{"compound": "low-density non-crystalline InGaZnO4 (mass density 5.24 g/cm³)", "system": "In atom (bonded to 4 O; to 5 O without the defect; 2.50 Å from the defect) at an O vacancy (charge 0; the missing O was bonded to 2 In and 1 Zn; nearest metals In at 1.8 Å, Zn at 2.1 Å, In at 2.5 Å, Ga at 3.1 Å and Ga at 3.6 Å)", "method": "HSE06 on r2SCAN geometries", "remark": "such values missed their lab check, which had only other elements; a learned potential made the glass", "¹¹⁵In NMR quadrupolar coupling parameter C_Q [MHz]": -288}